DFT results

formula & space group & case & method & result \\
\hline
NiP7Zn4 & #1 & far pair & r2SCAN meta-GGA & unit cell dimension a 7.224 Å; b lattice parameter 7.500 Å; c-axis length 8.596 Å; closest separation of the Ni atom pair 2.891 Å \\
Ti4CrAlN2 & P-6m2 & - & DFT (PBEsol) & unit cell dimension a 2.933 Å; c-axis length 13.42 Å \\
thortveitite (scandium pyrosilicate) & - & point defect Li_Si, 1 in 6 & r2SCAN meta-GGA & unit cell dimension a 6.523 Å; b lattice parameter 8.652 Å; c-axis length 4.714 Å; mean dopant-site bond length (CN = 4) 1.888 Å; relative change in volume per atom 1.690 % \\
TiRhSi & Pnma & - & r2SCAN meta-GGA & unit cell dimension a 6.259 Å; b lattice parameter 3.804 Å; c-axis length 7.223 Å; density ρ 6.909 g/cc; mean nearest-neighbour (NN) spacing 2.478 Å; mean separation ⟨d⟩ between titanium and its 11 closest neighbors 2.798 Å \\
L12 FePd3 & Pm-3m & Al substituting for Fe, 1 in 8 & r2SCAN meta-GGA & unit cell dimension a 3.861 Å; mean dopant-site bond length (CN = 12) 2.736 Å; relative change in volume per atom 0.062 % \\
HfSiTi & #157 & vanadium incorporated on the Ti sublattice, 1 in 9 & r2SCAN meta-GGA & unit cell dimension a 6.941 Å; c-axis length 3.658 Å; mean dopant-site bond length (CN = 4) 2.553 Å; relative change in volume per atom -0.835 % \\
Al2As3Ga2Sb & #8 & - & DFT (PBEsol) & unit cell dimension a 7.086 Å; b lattice parameter 4.103 Å; c-axis length 13.61 Å; density ρ 4.602 g/cc; mean nearest-neighbour (NN) spacing 2.478 Å; mean separation ⟨d⟩ between antimony and its 4 closest neighbors 2.602 Å \\
FrH5Rb4 & #71 & point defect F_H (site 1 of 3), 1 in 15 & HSE06 hybrid DFT & unit cell dimension a 4.306 Å; b lattice parameter 6.130 Å; c-axis length 21.57 Å; mean dopant-site bond length (CN = 6) 3.005 Å; relative change in volume per atom -1.504 % \\